Computed values

GGA-PBE gives orthorhombic Br1 Cd1 Cl3 Tl2 (Ama2, No. 40) a formation energy from the elements of -1.04 eV per atom.